First-principles data

Q: What does PBEsol give for InZnTiNb (P4mm) (with the lattice vectors of HfTiZnIn)?
A: The electrical resistivity at 300 K is 26.2 uOhm cm.

Q: What does r²SCAN give for Y3CuSi2Al3 (P-62m) (with the lattice vectors of Y3CuGa2Al3)?
A: The electrical resistivity at 300 K is 39.9 uOhm cm.

Q: What does r²SCAN give for HfTiAsP (P63mc)?
A: The electrical resistivity at 300 K is 30.6 uOhm cm.

Q: What does r²SCAN give for Mo2P3 (P-6m2)?
A: The electrical resistivity at 300 K is 24.8 uOhm cm.

Q: What does r²SCAN give for Ga2Cu2MgSr (P-3m1) (with the lattice vectors of SrMgAu2Ga2)?
A: The electrical resistivity at 300 K is 17.3 uOhm cm.

Task: estimate the PBEsol result for ZnNi2La2 (Immm).
Answer: electrical resistivity at 300 K 66.1 uOhm cm

Task: estimate the PBEsol result for Au4HfY (P4/mmm).
Answer: electrical resistivity at 300 K 16.4 uOhm cm

Task: estimate the r²SCAN result for Co2LaGeSi (I4mm).
Answer: electrical resistivity at 300 K 19.6 uOhm cm

Task: estimate the r²SCAN result for CuRh3Y2 (R-3m).
Answer: electrical resistivity at 300 K 29.1 uOhm cm

Task: estimate the r²SCAN result for Cu3Ni2Ba (P6/mmm).
Answer: electrical resistivity at 300 K 17.5 uOhm cm

Task: estimate the PBEsol result for SnZr2 (I4/mcm).
Answer: electrical resistivity at 300 K 27.4 uOhm cm

Task: estimate the PBEsol result for TiSi4TaC6 (P3m1) ((10-10) biaxial strain, ε = -1.2%) (remark: doubtful).
Answer: electrical resistivity at 300 K 157.3 uOhm cm

Q: What does r²SCAN give for Al2GaN2P (P3m1) (uniaxial [11-20] strain of -2.25%) (remark: doubtful)?
A: The electrical resistivity at 300 K is 29.6 uOhm cm.

Q: What does r²SCAN give for InZr2C MAX phase?
A: The electrical resistivity at 300 K is 15.2 uOhm cm.

Q: What does r²SCAN give for LiPt2Ru (P4/mmm)?
A: The electrical resistivity at 300 K is 14.8 uOhm cm.

Q: What does r²SCAN give for alpha-Ti (P63/mmc) (-0.8% uniaxial strain along [1-100])?
A: The electrical resistivity at 300 K is 48.9 uOhm cm.
When unstrained Ti (P63/mmc) is measured, the resistivity is 42 μΩ cm (bulk).

Task: estimate the PBEsol result for Y3Ca (Pmm2).
Answer: electrical resistivity at 300 K 87.8 uOhm cm

Task: estimate the r²SCAN result for Zn2Ti3Si (P4/mmm) (with the lattice vectors of Ti3Zn2Ga).
Answer: electrical resistivity at 300 K 38.7 uOhm cm

Q: What does r²SCAN give for Ga3Cu2Sr (P6/mmm)?
A: The electrical resistivity at 300 K is 11.8 uOhm cm.

Q: What does r²SCAN give for Al6CuAg (Fm-3m)?
A: The electrical resistivity at 300 K is 5.9 uOhm cm.

Q: What does PBEsol give for AlZnPtRu (F-43m)?
A: The electrical resistivity at 300 K is 3.7 uOhm cm.

Q: What does PBEsol give for IrCuZn4Si2 (P-6m2) (remark: doubtful)?
A: The electrical resistivity at 300 K is 23.1 uOhm cm.

Task: estimate the r²SCAN result for MoWGe2Si2 (Cmmm).
Answer: electrical resistivity at 300 K 16.0 uOhm cm

Task: estimate the PBEsol result for CuAgLi (Imm2).
Answer: electrical resistivity at 300 K 4.6 uOhm cm

Q: What does r²SCAN give for Ta4AlC2As (P-6m2)?
A: The electrical resistivity at 300 K is 21.4 uOhm cm.

Task: estimate the PBEsol result for WMo (C2/m).
Answer: electrical resistivity at 300 K 5.4 uOhm cm

Task: estimate the r²SCAN result for Hf4C2SbTe (P-6m2).
Answer: electrical resistivity at 300 K 27.1 uOhm cm

Task: estimate the r²SCAN result for PtAl7 (C2/m).
Answer: electrical resistivity at 300 K 10.4 uOhm cm

Q: What does r²SCAN give for Mg2La3Ga (Cmmm)?
A: The electrical resistivity at 300 K is 158.2 uOhm cm.

Task: estimate the r²SCAN result for Ca4GeP (P4/mmm).
Answer: electrical resistivity at 300 K 54.5 uOhm cm

Q: What does r²SCAN give for Pt3Rh (Pmmm)?
A: The electrical resistivity at 300 K is 12.8 uOhm cm.

Q: What does PBEsol give for Mo3Ti2Ta (P4/mmm)?
A: The electrical resistivity at 300 K is 22.8 uOhm cm.